Calculated properties

Formula & Symmetry & System & Functional & Result \\
\hline
Sr3MgO & Pm-3m & neutral Sr vacancy, 40-atom cell & v2-sregTM & DOS near E$_{F}$ (about ±0.4 eV) 0.720 states/eV per atom \\
cubic niobium-three-tin & - & Ti atom occupying a Nb lattice site (Ti$_\text{Nb}$), 1 in 24 & DFT-r2SCAN & lattice constant a 5.301 Å; change in average atomic volume -0.200 % \\